First-principles data

CsCl-type YZn, uniaxial [001] strain of +3%, laterally clamped by r²SCAN → calculated Eg 0.00 eV [measured: unstrained YZn (Pm-3m): band gap = 0 eV (a metal, no gap)]
Nb2Mo (#164) by GGA-PBEsol → lowest optical phonon frequency at Γ (imaginary shown as negative) 175.7 cm^-1, ρph(300 K) in the ab plane 7.550 μΩ-cm, c-axis ρe-ph at 300 K 7.826 μΩ-cm, dimensionless electron–phonon coupling λel-ph 0.472, electronic mean free path at T = 300 K 8.079 nm
ZrNb2CN2 (#139) by RPBE → electronic DOS in a window of about ±0.2 eV centered on the Fermi energy 0.395 states/eV per atom
ordered In0.75Al0.25As (#115) by PET-OMAD-S (machine-learned potential) → elastic constant C44 34.81 GPa, νH 0.296, theoretical Vickers hardness (Hv, empirical model) 3.910 GPa, longitudinal acoustic velocity (polycrystalline average) 4.149 km s⁻¹, polycrystalline transverse sound velocity 2.232 km s⁻¹, ΘD (elastic) 247.9 K